NH$_{2}$(ads) layer on ZrSi$_{2}$(021) (Si-term., c < a < b), A = 0.92 nm² by rev-vdW-DF2 (remark: the surface itself rearranges; at best metastable in rev-vdW-DF2; may be far too high, as forms that rebuild the surface were set aside) → work function (15.3 per nm²) 2.39 eV, mean Bader charge per adsorbate (15.3 per nm²) -0.79 e
single Pt adatom on suspended graphene with a Stone–Wales (55-77) defect, adsorption minimum, periodically repeated 72-atom sheet by r2SCAN+rVV10 → work function (on the atom's side) 4.13 eV
initially bare TiN(100), after replacing 2.8 N per nm² by 3 F each, 0.71 nm² cell by r2SCAN+rVV10 (remark: a rebuilt layer, which a real surface needn't reach) → work function 3.73 eV, change in work function from the unmodified surface 0.93 eV
IrAl in Pm-3m, free-standing 3.03 nm thick (111) film, 35 atomic layers, both faces Al-terminated by RPBE on rescaled r2SCAN geometries (remark: this method missed its lab check on elements' work functions) → work function 4.61 eV
an adlayer of CH3C on Mo(111), 1.2 nm² cell by rev-vdW-DF2 (remark: at best metastable in rev-vdW-DF2) → work function (10.0 per nm²) 3.23 eV, mean Bader charge per adsorbate (10.0 per nm²) -0.83 e, work function (10.8 per nm²) 3.31 eV, mean Bader charge per adsorbate (10.8 per nm²) -0.80 e
one Au atom on free-standing pristine monolayer 1T-TiS2, where it lands, in a periodic sheet of 48 atoms by r2SCAN+rVV10 → work function (on the atom's side) 5.47 eV
C$_{2}$H$_{5}$/Ru(10$\bar{1}$1), A = 0.93 nm² by rev-vdW-DF2 (remark: at best metastable in rev-vdW-DF2; a forced packing, past saturation) → work function (10.8 per nm²) 3.40 eV, mean Bader charge per adsorbate (10.8 per nm²) -0.26 e
pseudomorphic Au film on Nb(110), 2 atomic layers thick by r2SCAN+rVV10 → work function 4.94 eV, shortest distance from the first layer to substrate Nb 2.81 Å, Bader charge per atom of the first layer -0.39 e, magnitude of the top layer's Hirshfeld spin moment per atom 0.00 μB, top layer's d-band centre relative to the Fermi level -3.64 eV
acac-covered NiSi(111) with Ni/Si termination, 1.16 nm² cell, acac: acetylacetonate by rev-vdW-DF2 → work function (1.7 per nm²) 4.31 eV, mean Bader charge per adsorbate (1.7 per nm²) -2.08 e, work function (2.6 per nm²) 3.79 eV, mean Bader charge per adsorbate (2.6 per nm²) -2.06 e, work function (4.3 per nm²) 3.32 eV, mean Bader charge per adsorbate (4.3 per nm²) -1.32 e
Al in Fm-3m, free-standing 0.42 nm thick (110) film, 3 atomic layers by r²SCAN (remark: this method missed its lab check on elements' work functions) → work function 4.27 eV
adlayer of NiCp on Al/Ni-terminated NiAl(110), A = 1.64 nm² by rev-vdW-DF2 → work function (2.4 per nm²) 4.28 eV, mean Bader charge per adsorbate (2.4 per nm²) -0.63 e, work function (3.0 per nm²) 4.28 eV, mean Bader charge per adsorbate (3.0 per nm²) -0.59 e, work function (3.7 per nm²) 4.22 eV, mean Bader charge per adsorbate (3.7 per nm²) -0.60 e
hexagonal MoP in P$\bar{6}$m2, free-standing 1.11 nm thick (0001) film, thickness 7 atomic layers, two Mo-terminated surfaces, plus an ordered top-side N adlayer, areal density 5.5 at./nm² by RPBE on rescaled r2SCAN geometries (remark: this method missed its lab check on elements' work functions) → work function (mean of the top and bottom faces) 4.28 eV
adlayer of acac on Ru/Si-terminated CsCl-type RuSi(110), 1.7 nm² cell, acac: acetylacetonate by rev-vdW-DF2 → work function (2.4 per nm²) 3.69 eV, mean Bader charge per adsorbate (2.4 per nm²) -1.42 e, work function (2.9 per nm²) 3.11 eV, mean Bader charge per adsorbate (2.9 per nm²) -1.24 e, work function (3.5 per nm²) 3.36 eV, mean Bader charge per adsorbate (3.5 per nm²) -1.27 e
pseudomorphic cobalt on a bare TiN (111) surface terminated by titanium, 1 ML film by r2SCAN+rVV10 (remark: the slab's magnetism may be an artefact) → work function 3.95 eV, shortest distance from the first layer to substrate Ti 2.51 Å, Bader charge per atom of the first layer -0.61 e, magnitude of the top layer's Hirshfeld spin moment per atom 1.75 μB, top layer's d-band centre relative to the Fermi level -1.50 eV
Al3Sc in Pm-3m, free-standing 0.92 nm diameter [100] nanowire, 16 atoms per repeat, as Al12Sc4 by RPBE on rescaled r2SCAN geometries (remark: this method missed its lab check on elements' work functions) → work function 3.66 eV
adlayer of EtCp on Si-terminated CoSi2(111), A = 1.12 nm² by rev-vdW-DF2 (remark: a forced packing, past saturation) → work function (5.4 per nm²) 3.76 eV, mean Bader charge per adsorbate (5.4 per nm²) -0.71 e
an adlayer of atomic I on Mo/Si-terminated tetragonal MoSi2(110), 1.25 nm² cell by rev-vdW-DF2 → work function (3.2 per nm²) 5.34 eV, mean Bader charge per adsorbate (3.2 per nm²) -0.33 e, work function (4.0 per nm²) 5.44 eV, mean Bader charge per adsorbate (4.0 per nm²) -0.31 e, work function (4.8 per nm²) 5.50 eV, mean Bader charge per adsorbate (4.8 per nm²) -0.30 e
adlayer of atomic F on Si-terminated MnP-type RhSi(011) (axes b < a < c), A = 1.58 nm² by rev-vdW-DF2 → work function (0.6 per nm²) 5.09 eV, mean Bader charge per adsorbate (0.6 per nm²) -0.86 e, work function (2.5 per nm²) 5.79 eV, mean Bader charge per adsorbate (2.5 per nm²) -0.86 e, work function (5.1 per nm²) 6.60 eV, mean Bader charge per adsorbate (5.1 per nm²) -0.84 e
CH on Ti$_{5}$Si$_{3}$(0001) with mixed Si/Ti termination, A = 1.44 nm² by rev-vdW-DF2 (remark: the program warned about an electronic state) → work function (0.7 per nm²) 4.47 eV, mean Bader charge per adsorbate (0.7 per nm²) -1.40 e, work function (2.8 per nm²) 4.21 eV, mean Bader charge per adsorbate (2.8 per nm²) -1.50 e, work function (4.2 per nm²) 4.04 eV, mean Bader charge per adsorbate (4.2 per nm²) -1.57 e
bare W(110), inhibitor layer of tris(dimethylamino)(methyl)silane (bound by SiMe(NMe2)3 → SiC5H15N2* + C2H6N*), 1.48 nm² cell, 0.7 molecules per nm² by r2SCAN+rVV10 → work function 3.48 eV
H/Ni(110) with 1.5 H atoms nm⁻² adsorbed on the originally clean surface, cell area 0.68 nm² by RPBE//r2SCAN+rVV10 (remark: its electronic state is in doubt; r2SCAN+rVV10 missed its lab check on level shifts) → work function 4.32 eV, change in work function from the unmodified surface 0.01 eV
cubic Ag in Fm$\bar{3}$m, free-standing 4.98 nm thick (111) film, 21-atomic-layer-thick film by r²SCAN (remark: this method missed its lab check on elements' work functions) → work function 4.34 eV
pseudomorphic Pd on Al(111), 1 monolayer by r2SCAN+rVV10 → work function 4.56 eV, shortest distance from the first layer to substrate Al 2.50 Å, magnitude of the top layer's Hirshfeld spin moment per atom 0.00 μB, top layer's d-band centre relative to the Fermi level -2.75 eV
adsorbate layer of (CH$_{3}$)$_{3}$CN on NbSi$_{2}$(10$\bar{1}$2) with Si termination, A = 1.53 nm² by rev-vdW-DF2 (remark: the surface itself rearranges; at best metastable in rev-vdW-DF2; may be far too high, as forms that rebuild the surface were set aside) → work function (5.2 per nm²) 3.58 eV, mean Bader charge per adsorbate (5.2 per nm²) -1.30 e
an adlayer of SiF on Si-terminated C54-TiSi2(111), 1.36 nm² cell by rev-vdW-DF2 (remark: the surface itself rearranges) → work function (11.7 per nm²) 6.58 eV, mean Bader charge per adsorbate (11.7 per nm²) -0.09 e
pseudomorphic Pd on Ir(100), 2 monolayers by r2SCAN+rVV10 → work function 5.14 eV, shortest distance from the first layer to substrate Ir 2.73 Å, Bader charge per atom of the first layer 0.04 e, magnitude of the top layer's Hirshfeld spin moment per atom 0.00 μB, top layer's d-band centre relative to the Fermi level -1.82 eV
HCOO/Pt(111), A = 1.29 nm² by rev-vdW-DF2 → work function (7.8 per nm²) 4.68 eV, mean Bader charge per adsorbate (7.8 per nm²) -0.42 e, work function (8.6 per nm²) 5.79 eV, mean Bader charge per adsorbate (8.6 per nm²) -0.40 e, work function (9.3 per nm²) 6.62 eV, mean Bader charge per adsorbate (9.3 per nm²) -0.38 e
an adlayer of (CH3)3CN on N-terminated ε-TaN(10-11), 1.12 nm² cell by rev-vdW-DF2 → work function (3.6 per nm²) 3.35 eV, mean Bader charge per adsorbate (3.6 per nm²) -0.97 e
pseudomorphic Mo film on Fe(100), 2 atomic layers thick by r2SCAN+rVV10 → work function 4.42 eV, shortest distance from the first layer to substrate Fe 2.55 Å, Bader charge per atom of the first layer 0.18 e, magnitude of the top layer's Hirshfeld spin moment per atom 0.22 μB, top layer's d-band centre relative to the Fermi level -0.09 eV
an adlayer of tmeda on Al/Co-terminated CoAl(110), 0.91 nm² cell, tmeda: tetramethylethylenediamine by rev-vdW-DF2 → work function (1.1 per nm²) 3.34 eV, mean Bader charge per adsorbate (1.1 per nm²) -0.02 e, work function (2.2 per nm²) 3.19 eV, mean Bader charge per adsorbate (2.2 per nm²) -0.14 e
cubic Nb in Im$\bar{3}$m, free-standing 0.79 nm diameter [100] nanowire, 9 atoms per period by r²SCAN (remark: this method missed its lab check on elements' work functions; magnetic here, unlike the bulk, perhaps spuriously) → work function 3.78 eV
adlayer of Me-amd on Sc/Si-terminated ScSi(010) (axes c < a < b), 1.6 nm² cell, Me-amd: N,N'-dimethylacetamidinate by rev-vdW-DF2 → work function (0.6 per nm²) 2.63 eV, mean Bader charge per adsorbate (0.6 per nm²) -0.75 e, work function (1.3 per nm²) 2.42 eV, mean Bader charge per adsorbate (1.3 per nm²) -0.76 e, work function (1.9 per nm²) 2.30 eV, mean Bader charge per adsorbate (1.9 per nm²) -0.76 e